Calculated properties

RbGaH4 (I-4m2), +4.5% shear strain between [001] and [110] by r2SCAN → CBM effective mass 0.39 m0
AsIn8P7 (Cm) by r2SCAN → formation energy from the elements -0.37 eV atom⁻¹
NaCsGeBr6 (F-43m) by PBEsol → atomic volume 35.3 Å³/atom
CaHg2Sb2 (I4/mmm), at 4 GPa by PBEsol → a-axis lattice constant 4.174 Å, lattice constant c 14.61 Å, density 8.933 g/cc, mean nearest-neighbour distance 2.997 Å
EuSb2Si (P3m1) by PBEsol → atomic volume 31.0 Å³/atom
rock-salt AgCl (Fm-3m), +1.5% biaxial strain in the (110) plane by GFN1-xTB (tight binding) → strain energy E_s 1.433 meV per atom, average in-plane stress (tensile positive) 0.702 GPa
Pb2ZrSnO6 (I4mm) by MACE-MPA-0 (machine-learned potential) → lowest zone-centre optic mode frequency (negative when imaginary) -82.09 1/cm
CoOPtSe (R3m) by r2SCAN (remark: doubtful) → density of states N(E) averaged over approximately E_F ± 0.2 eV 0.321 states/eV per atom, avg. Fermi velocity v_F 3.951 10⁵ m/s